Within DFT-r2SCAN, anatase TiO₂ (I41/amd) with Sb at 1.56% of the Ti positions and a dopant density of 4.6 × 10²⁰ /cm³ (neutral dopants on a regular lattice, r2SCAN cell of the dopant-free crystal, SOC off) (remark: not checked against measurements) is found to have a height of the Fermi level above the conduction band bottom in the undoped crystal with the same free-electron density and a uniform neutralising background of 0.212 eV.